Computed values

Ag5PS4ICl in Pm by MACE-MPA-0 (machine-learned potential) => enthalpy of mixing ΔH_mix from the Amm2 end members Ag₅PS₄Cl₂ and Ag₅PS₄I₂ 1.732 meV/atom